Computed values

formula & case & method & remark & nuclear quadrupole coupling constant C_Q of ¹⁷O [MHz] \\
\hline
low-density amorphous InGaZnO$_{4}$ (4.75 g/cm³) & O atom (bonded to 2 In and 1 Zn; 2.98 Å from the defect) at an O vacancy holding one H (charge -1; as H on metal; the missing O was bonded to 2 In, 1 Ga and 1 Zn; nearest metals Zn at 2.1 Å, Ga at 2.2 Å, In at 2.6 Å, Ga at 3.2 Å and In at 3.2 Å) & LAK on r2SCAN geometries & such values missed their lab check; a learned potential made the glass; it may ionize in a larger cell; metals trap two of the electrons, and in HSE06 such forms are almost never as stable as charge +1; includes a lasting rearrangement of the glass & 5.43 \\
Ga$_{2}$O$_{3}$ with an amorphous structure & O atom (bonded to 3 Ga; 2.32 Å from the defect) at an O vacancy holding one H (charge +1; as H on metal; the missing O was bonded to 3 Ga; nearest metals Ga at 1.7 Å, Ga at 1.8 Å, Ga at 2.4 Å, Ga at 3.0 Å and Ga at 3.1 Å) & LAK on r2SCAN geometries & such values missed their lab check; a learned potential made the glass; includes a lasting rearrangement of the glass & 3.98 \\